Computed values

Task: estimate the rev-vdW-DF2 result for SiH2I adsorbed on Ni/Si-terminated NiSi(111) precovered with 6.9 Cl per nm² (1.16 nm² cell).
Answer: d_min(Si_ads-Si_surf) 2.34 Å, nearest surface Ni distance from adsorbate Si 2.43 Å, nearest surface Ni distance from adsorbate H 1.62 Å, maximum Si-H bond length within the adsorbate 1.61 Å and d(Si–I) in the adsorbate 2.46 Å

Task: estimate the binary-encounter-Bethe (BEB) theory on G0W0 levels//ωB97X-D3(BJ) result for gaseous Ge(SH)3 (name: tris(sulfanyl)germanium) (remark: not checked against measurements).
Answer: total ionization cross section at an incident electron energy of 70 eV 16.6 Å², total ionization cross section at an incident electron energy of 100 eV 15.3 Å², total ionization cross section at an incident electron energy of 200 eV 11.2 Å², total ionization cross section at an incident electron energy of 500 eV 6.18 Å² and total ionization cross section at an incident electron energy of 1000 eV 3.65 Å²